Calculated properties

PBE gives Hf2ZrTiSi4 (space group Pm) a density of states N(E) averaged over approximately E_F ± 0.4 eV of 0.339 states/eV per atom.

LAK predicts that a Mo-for-W substitution in δ-WN (25% Mo) has a density of states N(E) averaged over approximately E_F ± 0.4 eV of 0.490 states/eV per atom.

PBEsol gives a neutral Ga vacancy (site 2 of 4) in monoclinic Ga4In2AsSb5 (space group No. 6) (24-atom cell) a density of states N(E) averaged over approximately E_F ± 0.4 eV of 0.317 states/eV per atom.

PBE gives a neutral Al vacancy in RhCoAl2 (space group P4/mmm) (32-atom cell) a density of states N(E) averaged over approximately E_F ± 0.4 eV of 0.337 states/eV per atom, a net spin magnetisation per cell of 0.003 μB and a maximum site-projected spin moment of 0.001 μB.

PBE predicts that tetragonal FeMnTi2 (space group No. 123) (under +1.5% of biaxial strain in the (001) plane) has a density of states N(E) averaged over approximately E_F ± 0.4 eV of 0.740 states/eV per atom, a spin polarization near E_F of -36.50 % and a maximum site-projected spin moment of 0.768 μB.

PBEsol predicts that orthorhombic RuB2 has a density of states N(E) averaged over approximately E_F ± 0.4 eV of 0.255 states/eV per atom.

PBEsol predicts that an As-for-Si substitution in A15 Cr3Si (1 in 8) has a density of states N(E) averaged over approximately E_F ± 0.4 eV of 0.693 states/eV per atom.

r2SCAN gives a W-for-Mo substitution in hexagonal MoZrN2 (space group No. 187) (8.33% W) a density of states N(E) averaged over approximately E_F ± 0.4 eV of 0.395 states/eV per atom.